formula; symmetry; functional; remark; mixing enthalpy with respect to Cm GeSnSSe3 and Cm GeZrSSe3 [meV per atom]
Ge2ZrSnS2Se6; P1; rev-vdW-DF2; doubtful: the cell and its end members may not have kept one structure; 14.73